Compound, Space group, Case, Functional, Remark, Result, expt.
TaNbO5, Pmn21, "(100) surface, 9.6 Å film", HSE06@PBE, -, calculated min. direct gap 4.238 eV, -
HfPtS4, "P2/m, #10", "atomically thin sheet, number of layers: 2", rev-vdW-DF2, "doubtful: the cells may differ in a second way, such as a distortion that only some of them made, so their differences needn't come from the stated change", VBM depth below vacuum 6.35 eV, -
Ni2In3, "P-3m1, #164", "(0001)-oriented surface, 15.9 Å thick", PBE, doubtful: it includes the strain energy of another functional's geometry, surface formation energy 1.10 J/m^2, -
NaCl-type GaN, -, "(001)-oriented surface, 6.4 Å thick", HSE06, -, electron affinity χ 4.60 eV, GaN (P63mc): electron affinity = 4.07 eV
Ag3Cu2In, "P-6m2, #187", -, PBEsol, -, average DOS within approximately ±0.4 eV of the Fermi level 0.282 states/eV per atom, -
In2SbBi, R3m, "(11-20) surface, 9.5 Å film", LAK, doubtful: it includes the strain energy of another functional's geometry, surface formation energy 0.35 J/m^2, -
InScO3, "P3m1, #156", -, PBEsol, -, calculated min. direct gap 2.250 eV, -
rhombohedral Bi, "R-3m, #166", "(11-20)-oriented surface, 4.6 Å thick", PBE, -, mean NN distance 3.072 Å; film thickness t from the outermost nuclear positions 1.920 Å; smallest interatomic separation 3.072 Å, -